At the HSE06 on r2SCAN+rVV10 geometries level, an antipolar o-ZrO2 (100) film (Pbca, freestanding, 6 cation layers thick) (1 adsorbed NH3 per face per 27 Å² surface unit cell, indices based on a 10.1 × 5.3 × 5.1 Å unit cell) (remark: not checked against measurements) shows a surface energy (mean of both faces, relative to the crystal and free NH3 at 0 K) of 1.0 J/m², an energy relative to the bulk monoclinic (P21/c) phase and free NH3 at 0 K of 328.2 meV per cation, an energy of the crystal that it was cut from relative to the bulk monoclinic (P21/c) phase of 55.1 meV per cation and an energy change from the bare film (per NH3 taken up, negative if favorable) of -1.288 eV.

At the PBEsol on r2SCAN+rVV10 geometries level, a free-standing (111) film of 2 cation layers cut from monoclinic (P21/c) Hf0.5Zr0.5O2 (Hf and Zr in alternate planes, bare) (remark: not checked against measurements) shows a surface energy (mean of both faces) of 1.3 J/m², an energy relative to the bulk monoclinic (P21/c) phase of 1002.9 meV per cation and a magnitude of the difference between its faces' vacuum levels of 0.02 eV.

At the PBEsol on r2SCAN+rVV10 geometries level, a vacuum-separated HfO2 (010) slab containing 6 cation planes and constructed from the non-centrosymmetric orthorhombic structure (space group Pca2_1) (polar axis ∥ c, double-sided NH3 adsorption at 1 per 26 Å² per face) (remark: not checked against measurements) shows a surface energy (mean of both faces, relative to the crystal and free NH3 at 0 K) of 1.0 J/m², an energy relative to the bulk monoclinic (P21/c) phase and free NH3 at 0 K of 340.0 meV per cation, an energy of the crystal that it was cut from relative to the bulk monoclinic (P21/c) phase of 60.0 meV per cation and an energy change from the bare film (per NH3 taken up, negative if favorable) of -1.467 eV.